Calculated properties

Calculations on Ca-site Sr in Ca-Mg-Al compound CaMgAl4 (F-43m) (1 of 8 replaced) with SCAN (remark: doubtful) yield an electronic DOS in a window of about ±0.4 eV centered on the Fermi energy of 0.515 states/eV per atom. With hybrid DFT (HSE06), we obtain for a (001) slab of powellite (CaMoO4) (11.3 Å thick layer) an E_vac − E_VBM of 8.5 eV. Calculations on neutral antisite Ir on the Ta sublattice in Ta-Ir-Co compound TaIrCo6 (P4/mmm) (32-atom supercell) with EV93 yield an electronic DOS in a window of about ±0.4 eV centered on the Fermi energy of 1.193 states/eV per atom, a DOS spin polarization near EF of -38.09 %, a total magnetization of the cell of 33.99 μB and a largest local magnetic moment (spin contribution) of 1.543 μB. Calculations on a neutral Cr vacancy defect in chromium nitride Cr3N (P312) (24-atom supercell) with DFT (PBEsol) yield an electronic DOS in a window of about ±0.4 eV centered on the Fermi energy of 0.984 states/eV per atom.